DFT results

r2SCAN+rVV10 gives KAlO2 (space group Pbca) (+1.6% biaxial strain in the (001) plane) a strain energy per atom of 2.327 meV per atom and an avg. in-plane stress (+ = tension) of 1.647 GPa. r2SCAN meta-GGA predicts that In4GaP3As2 (space group Imm2) (+2% biaxial strain in the (001) plane) has a strain energy per atom of 5.728 meV per atom and an avg. in-plane stress (+ = tension) of 1.778 GPa. MACE-MPA-0 (machine-learned potential) gives Zn4SeTe2S (space group Cm) (-0.8% uniaxial strain along [001]) a strain energy per atom of 0.298 meV per atom and a σ (uniaxial, tension positive) of -0.456 GPa. MACE-MPA-0 (machine-learned potential) predicts that orthorhombic SnHgAg2Se4 (space group No. 31) (ε_[001] = -2%, uniaxial) has a strain energy per atom of 1.816 meV per atom and a σ (uniaxial, tension positive) of -0.980 GPa. SevenNet-0 (machine-learned potential) predicts that Mn8CoNi3Al4 (space group P-43m) (+1.6% uniaxial strain along [110]) has a strain energy per atom of 0.654 meV per atom and a σ (uniaxial, tension positive) of 1.338 GPa. DFT (PBEsol) predicts that tetragonal ordered Ga0.5Al0.5Se (space group No. 140) (+1% equibiaxial strain in (001)) has a strain energy per atom of 0.803 meV per atom and an avg. in-plane stress (+ = tension) of 0.655 GPa. r2SCAN meta-GGA gives monoclinic ScYO4 (space group No. 8) (-0.5% equibiaxial strain in (001)) a strain energy per atom of 0.594 meV per atom and an avg. in-plane stress (+ = tension) of -1.363 GPa. SOGGA gives orthorhombic Ag5PO4F2 (space group No. 38) (ε_[100] = +1.5%, uniaxial) a strain energy per atom of 0.577 meV per atom and a σ (uniaxial, tension positive) of 0.861 GPa. CHGNet 0.3.0 (machine-learned potential) predicts that tetragonal LaVO4 (space group I41/amd) (+0.75% biaxial strain in the (001) plane) has a strain energy per atom of 0.605 meV per atom and an avg. in-plane stress (+ = tension) of 0.829 GPa. MACE-MPA-0 (machine-learned potential) predicts that monoclinic Au4V (space group No. 12) (+2% equibiaxial strain in (100)) has a strain energy per atom of 5.569 meV per atom and an avg. in-plane stress (+ = tension) of 2.459 GPa. MACE-MPA-0 (machine-learned potential) gives orthorhombic Sn2Hf (space group No. 63) (+4.5% [001]/[010] shear strain) a strain energy per atom of 7.954 meV per atom and a tangential stress of 2.481 GPa. PET-OMat-S (machine-learned potential) predicts that tetragonal Pt5Rh (space group No. 123) (+1.5% equibiaxial strain in (001)) has a strain energy per atom of 4.008 meV per atom and an avg. in-plane stress (+ = tension) of 2.692 GPa. PET-OMat-S (machine-learned potential) gives Li10Zn4O9 (space group P42/nmc) (+0.5% biaxial strain in the (001) plane) a strain energy per atom of 0.282 meV per atom and an avg. in-plane stress (+ = tension) of 0.914 GPa. PET-OMat-S (machine-learned potential) gives orthorhombic Pd2B (space group No. 58) (ε_[010] = -2.4%, uniaxial) a strain energy per atom of 2.009 meV per atom and a σ (uniaxial, tension positive) of -2.011 GPa. DFT (PBEsol) predicts that tetragonal InRu4Zr5 (space group No. 123) (ε_[100] = +1.2%, uniaxial) has a strain energy per atom of 1.967 meV per atom and a σ (uniaxial, tension positive) of 2.857 GPa. HSE06 hybrid DFT predicts that Ta2TiSi3C6 (space group P3m1) (+3% biaxial strain in the (11-20) plane, other dimensions held) has a strain energy per atom of 32.19 meV per atom and an avg. in-plane stress (+ = tension) of 13.59 GPa.